{"formula": "V6AlGa", "sg": "P-4m2", "xc": "r2SCAN meta-GGA", "formation energy [eV per atom]": -0.21}
{"formula": "In6BAs7", "sg": "R3m", "xc": "PBEsol+D3(BJ)", "remark": "doubtful: it includes the strain energy of another functional's geometry", "formation energy [eV per atom]": 0.04}
{"formula": "W3SiC", "sg": "Cmcm", "xc": "rVV10", "remark": "doubtful: it includes the strain energy of another functional's geometry", "formation energy [eV per atom]": 0.10}
{"formula": "K2GeBr6", "sg": "I4/m", "xc": "PBEsol+D3", "formation energy [eV per atom]": -1.53}
{"formula": "Fe2InSi", "sg": "P4/mmm", "xc": "DFT (PBEsol)", "formation energy [eV per atom]": -0.15}
{"formula": "VSnO2", "sg": "R-3m", "xc": "DFT (PBEsol)", "formation energy [eV per atom]": -1.69}
{"formula": "Fe2Ni4SeS3", "sg": "Cm", "xc": "r2SCAN+rVV10", "formation energy [eV per atom]": -0.27}
{"formula": "CaAgAl4Ge2", "sg": "R-3m", "xc": "BEEF-vdW", "formation energy [eV per atom]": -0.19}
{"formula": "Ta2Ru7Co", "sg": "P3m1", "xc": "DFT (PBEsol)", "formation energy [eV per atom]": 0.07}
{"formula": "Ni2Pt2Al5Si3", "sg": "Fmm2", "xc": "PET-OMat-S (machine-learned potential)", "formation energy [eV per atom]": -0.61}
{"formula": "Ru2PtNiAl4", "sg": "P4mm", "xc": "HSE06 hybrid DFT", "formation energy [eV per atom]": -0.94}
{"formula": "C6H21GaN3P", "sg": "Cc", "xc": "rVV10", "formation energy [eV per atom]": -0.14}